compound  case  functional  remark  quadrupole coupling C_Q of ¹¹⁵In [MHz]  field-gradient asymmetry η
melt-quenched amorphous InGaZnO4 (quench rate 3 K/ps)  In atom (with a share of the trapped electrons; neighbours O at 2.13, 2.15 and 2.16 Å; nearest metal Ga at 2.60 Å; 2.11 Å from the defect) at an O vacancy holding one H (charge -1; as H on metal; the missing O was bonded to 1 Ga and 3 Zn; nearest metals Zn at 2.0 Å, Ga at 2.0 Å, In at 2.1 Å, Zn at 2.8 Å and Ga at 2.9 Å)  r2SCAN meta-GGA  such values missed their lab check, which had only other elements; a learned potential made the glass; metals trap two of the electrons, and in HSE06 such forms are almost never as stable as charge +1  -342  0.79